Task: estimate the r2SCAN+rVV10 with HSE06 band edges result for P4/nmm AgLaOS(001) on Fm-3m Li3Sb(100).
Answer: valence offset (film less substrate) -1.46 eV and conduction offset (film less substrate) -0.0972 eV

Task: estimate the r2SCAN+rVV10 with HSE06 band edges result for the RbLuO2(0001) (R-3m)/ZnO(0001)B (P63mc) heterointerface, fit 2.
Answer: valence offset (film less substrate) 2.00 eV and conduction offset (film less substrate) 4.65 eV

Q: What does r2SCAN+rVV10 with HSE06 band edges give for the InSe(0001) (P-6m2)/MgAl2C2(0001) (P-3m1) heterointerface?
A: The valence offset (film less substrate) is -1.11 eV and the conduction offset (film less substrate) is -2.53 eV.

Q: What does r2SCAN+rVV10 with HSE06 band edges give for the ZnO(11-20) (P63mc)/BiNbO4(010) (Pnna) heterointerface?
A: The valence offset (film less substrate) is 0.501 eV and the conduction offset (film less substrate) is -1.12 eV.

Q: What does r2SCAN+rVV10 with HSE06 band edges give for P3221 SiO2(10-10) on P-3m1 Pr2O3(01-11) (remark: 4f levels left out)?
A: The valence offset (film less substrate) is -1.47 eV and the conduction offset (film less substrate) is 1.20 eV.

Q: What does r2SCAN+rVV10 with HSE06 band edges give for the BaTiO3(010) (Amm2)/ZnSiAs2(101) (I-42d) heterointerface, fit 2?
A: The valence offset (film less substrate) is -2.82 eV and the conduction offset (film less substrate) is -0.995 eV.

Q: What does r2SCAN+rVV10 with HSE06 band edges give for the KO(111) (Cmce)/MoTe2(0001) (P63/mmc) heterointerface, fit 2?
A: The valence offset (film less substrate) is 0.0781 eV and the conduction offset (film less substrate) is 3.11 eV.

Task: estimate the r2SCAN+rVV10 with HSE06 band edges result for the AgCl(100) (Fm-3m)/Si(110) (Fd-3m) heterointerface, fit 4.
Answer: valence offset (film less substrate) -1.19 eV and conduction offset (film less substrate) 0.0515 eV